KY(SO4)2 (P-3) by DFT (r2SCAN) => O 2p PDOS per atom integrated over occupied states 4.9, mean energy of the filled oxygen 2p states measured from the valence band edge -2.56 eV
yttrium gold antimonide (Y6AuSb2) (P-62m) by r2SCAN+rVV10 => Y 4d PDOS per atom integrated over occupied states 2.1, occupied Y 4d band center relative to the Fermi level -1.90 eV, Au 5d PDOS per atom integrated over occupied states 9.4, occupied Au 5d band center relative to the Fermi level -5.25 eV, Sb 5s PDOS per atom integrated over occupied states 1.5, occupied Sb 5s band center relative to the Fermi level -9.98 eV